Calculated properties

| Formula | Theory | Remark | ΔE_ads from the free atom (negative = exothermic) [eV] |
|---|---|---|---|
| one Ir adatom on Ir(111) with substitutional Ge at x = 0.25 in the first atomic layer | r²SCAN+rVV10 | this method missed its lab check on metal adatoms; the adatom is metastable, as it's lower once it enters or rearranges the surface; the adatom is partly embedded, or the surface buckles under it; the added element's arrangement is assumed | -5.596 |
| single Mo adatom on Cu(100) covered by one pseudomorphic Co layer | r²SCAN+rVV10 | this method missed its lab check on metal adatoms; the adatom is metastable, as it's lower once it enters or rearranges the surface; the added element's arrangement is assumed | -3.656 |
| a single Pd adatom on Co(0001) | r²SCAN+rVV10 | this method missed its lab check on metal adatoms | -3.890 |
| single Co adatom on Ta(110) with Al in a quarter of its top layer | r²SCAN+rVV10 | this method missed its lab check on metal adatoms; the added element's arrangement is assumed | -4.570 |
| single Mo adatom on Ru(0001) with Pt in a quarter of its top layer | RPBE | the same calculation in r2SCAN+rVV10 missed its lab check on metal adatoms; the added element's arrangement is assumed | -4.690 |
| individual copper adatom on a two-monolayer pseudomorphic iridium film on Rh(111) | RPBE | the same calculation in r2SCAN+rVV10 missed its lab check on metal adatoms; the added element's arrangement is assumed | -2.824 |
| a single P adatom on bare InP(110) | HSE06+D3(BJ)//r²SCAN+rVV10 | not checked against measurements | -2.369 |
| a single Cu adatom on Mo(110) under 3% of biaxial tension | r²SCAN+rVV10 | this method missed its lab check on metal adatoms | -3.769 |
| one Ru adatom on Si(111):Cl (one Cl on each surface Si) | HSE06+D3(BJ)//r²SCAN+rVV10 | the same calculation in r2SCAN+rVV10 missed its lab check on metal adatoms; the adatom is metastable, as it's lower once it enters or rearranges the surface; it lies within the top layers, so is no ordinary adatom; may depend on the cell and k-mesh | -3.661 |
| single Ti adatom on clean TiN(100) | rev-vdW-DF2 | the same calculation in r2SCAN+rVV10 missed its lab check on metal adatoms; the program warned about an electronic state | -3.231 |
| single Cu adatom on W(110) with Al in a quarter of its top layer | DFT-PBEsol | the same calculation in r2SCAN+rVV10 missed its lab check on metal adatoms; the added element's arrangement is assumed | -3.870 |
| a single Cu adatom on Ti(0001) under 3% of biaxial tension | DFT-PBEsol | the same calculation in r2SCAN+rVV10 missed its lab check on metal adatoms | -3.839 |